Computed values

rev-vdW-DF2 gives AsSI (Pnma) a cell volume per atom of 27.1 A^3/atom.

GGA-PBEsol predicts that Heusler MnRu2Si (Fm-3m) has a cell volume per atom of 12.5 A^3/atom.